Simulation summary

According to r²SCAN + Boltzmann transport, fluorite PtAl2(110) under a thin melt-quenched TiN layer (45 atoms/nm² layer, averaged over 2 samples, 148 Å² surface cell) (remark: this method missed its lab check on pure metals; a learned potential made the layer; so thin a layer can crystallize, which makes the result depend on the cell) has a complement of the specularity parameter, 1 - p (0 for specular scattering) of 0.883, a resistivity size-effect coefficient per surface, Δρ × t, thick-film limit, average over current directions of 12.84 μΩ cm nm, a surface-scattering contribution to the resistivity–thickness product per surface, thick-film limit, current along [1-10] of 12.30 μΩ cm nm and a surface-scattering contribution to the resistivity–thickness product per surface, thick-film limit, current along [001] of 13.38 μΩ cm nm.